Simulation summary

HSE06 run on m-hafnia, nearest-neighbor N_O–V_O pair, at O sites with 4 Hf neighbors (average 2.20 Å) and 3 Hf neighbors (average 2.08 Å), spin moment 1 μB in the 0 charge state and 0 μB in the -1 charge state, with the -1 charge state in a metastable structure (remark: such energies were too low in their lab check) finished: vertical emission energy for radiative capture of an electron by the defect in charge state 0 = 0.24 eV, vertical photoionisation energy for electron release from charge state -1 = 2.24 eV
r²SCAN run on alpha-aluminum oxide, Te_O, M_tot = 1 μ_B at q = +5, M_tot = 0 μ_B at q = +4, metastable state at q = +4 (remark: it has rearranged away from the named sites; an unsure charge correction; such energies were too low in their lab check) finished: vertical emission energy for radiative capture of an electron by the defect in charge state +5 = 4.66 eV, Franck-Condon photoionization energy for hole release from charge +5 = 2.49 eV
DD-r²SCAN run on 4H-silicon carbide, nearest-neighbor Si_C–F_i pair, quasi-cubic (k) C site, total magnetic moment 1 μB for q = +2 and 0 μB for q = +1, metastable configuration for q = +1 (remark: one charge is never the lowest (negative U); such values missed their lab check) finished: vertical emission energy for radiative capture of an electron by the defect in charge state +2 = 2.20 eV, Franck-Condon photoionization energy for hole release from charge +2 = 1.30 eV
DD-r²SCAN run on wurtzite GaN [P63mc], P on N's site next to Sc on Ga's site, net spin 1 μB at charge +1 and 0 μB at charge 0 (remark: the pair isn't bound at some charges; such values missed their lab check) finished: vertical emission energy for radiative capture of an electron by the defect in charge state +1 = 2.60 eV, Franck-Condon photoionization energy for hole release from charge +1 = 1.09 eV
HISS run on rutile titanium dioxide, Tc_Ti, total magnetic moment 0 μB for q = +3 and 1 μB for q = +2 (remark: depends on the cell's size; the host also self-traps holes; such values missed their lab check) finished: Eem for hole capture at q = +2 (vertical, if radiative) = 0.11 eV, Franck-Condon photoionization energy for hole release from charge +3 = 2.12 eV
r²SCAN run on c-indium(III) oxide, nearest-neighbor Hf_In–V_O pair, In site with 6 O ligands, mean bond length 2.19 Å, net spin moment 0 μB when the charge is +3 and 1 μB when it is +2 (remark: the pair isn't bound at some charges; the host also self-traps holes; such energies were too low in their lab check) finished: Eem for hole capture at q = +2 (vertical, if radiative) = 0.93 eV
DD-r²SCAN run on monoclinic gallium(III) oxide, Ca_Ga, Ga site, CN = 6 (O), d_avg = 2.00 Å, M = 2 μB (q = +1), 1 μB (q = 0), metastable at q = 0 (remark: such values missed their lab check) finished: vertical emission energy for radiative capture of an electron by the defect in charge state +1 = 2.88 eV, vertical photoionisation energy for electron release from charge state 0 = 5.51 eV
HSE06 run on cubic yttria, Sn_Y, Y site with 6 O ligands, mean bond length 2.28 Å, net spin moment 1 μB when the charge is 0 and 0 μB when it is -1 (remark: one charge is never the lowest (negative U); the host also self-traps holes; such energies were too low in their lab check) finished: Eem for hole capture at q = -1 (vertical, if radiative) = 2.14 eV, Franck-Condon photoionization energy for hole release from charge 0 = 4.90 eV
HSE06 run on wurtzite aluminum nitride, Na_Al, total magnetic moment 1 μB for q = -1 and 0 μB for q = -2 (remark: such energies were too low in their lab check) finished: vertical emission energy for radiative capture of an electron by the defect in charge state -1 = 2.96 eV, vertical photoionisation energy for electron release from charge state -2 = 4.40 eV, Eem for hole capture at q = -2 (vertical, if radiative) = 1.20 eV, Franck-Condon photoionization energy for hole release from charge -1 = 2.64 eV
HSE06 run on c-silicon, nearest-neighbor Bi_Si–Si_i pair, M_tot = 1 μ_B at q = +2, M_tot = 0 μ_B at q = +1, metastable state at q = +2 (remark: one charge is never the lowest (negative U); the pair isn't bound at some charges; such energies were too low in their lab check) finished: vertical emission energy for radiative capture of an electron by the defect in charge state +2 = 0.55 eV, Franck-Condon photoionization energy for hole release from charge +2 = 0.59 eV
HSE06 run on HZO (HfZrO4) [Pc, #7], Y_Zr, total magnetic moment 2 μB for q = +1 and 1 μB for q = 0 (remark: the same atoms are lower as another defect; such energies were too low in their lab check) finished: vertical emission energy for radiative capture of an electron by the defect in charge state +1 = 3.95 eV
HSE06 run on wurtzite ZnO [P63mc], As on O's site, net spin 1 μB at charge +4 and 0 μB at charge +3 (remark: it has rearranged away from the named sites; one charge is never the lowest (negative U); the same atoms are lower as another defect; an unsure charge correction; such energies were too low in their lab check) finished: vertical emission energy for radiative capture of an electron by the defect in charge state +4 = 1.12 eV, Franck-Condon photoionization energy for hole release from charge +4 = 1.42 eV
DD-r²SCAN run on alpha-quartz germania, P_Ge, total magnetic moment 1 μB for q = 0 and 0 μB for q = -1 (remark: one charge is never the lowest (negative U); such values missed their lab check) finished: vertical emission energy for radiative capture of an electron by the defect in charge state 0 = 0.77 eV, vertical photoionisation energy for electron release from charge state -1 = 3.55 eV, Eem for hole capture at q = -1 (vertical, if radiative) = 4.28 eV, Franck-Condon photoionization energy for hole release from charge 0 = 7.05 eV
r²SCAN run on α-quartz SiO2 [P3221], interstitial F, net spin 0 μB at charge +1 and 1 μB at charge 0, in a metastable form at charge +1 (remark: the same atoms are lower as another defect; one charge would lose its carrier to a band; such energies were too low in their lab check) finished: vertical emission energy for radiative capture of an electron by the defect in charge state +1 = 1.89 eV, Franck-Condon photoionization energy for hole release from charge +1 = 4.72 eV
HISS run on monoclinic zirconium dioxide, Se_O, O site, CN = 4 (Zr), d_avg = 2.21 Å, M = 0 μB (q = +6), 1 μB (q = +5), metastable at q = +6 (remark: it has rearranged away from the named sites; one charge is never the lowest (negative U); an unsure charge correction; such values missed their lab check) finished: vertical emission energy for radiative capture of an electron by the defect in charge state +6 = 1.40 eV
DD-r²SCAN run on zinc-blende indium phosphide, Mo_In, total magnetic moment 2 μB for q = +1 and 1 μB for q = 0 (remark: such values missed their lab check) finished: vertical emission energy for radiative capture of an electron by the defect in charge state +1 = 0.24 eV, vertical photoionisation energy for electron release from charge state 0 = 0.43 eV, Eem for hole capture at q = 0 (vertical, if radiative) = 1.05 eV, Franck-Condon photoionization energy for hole release from charge +1 = 1.24 eV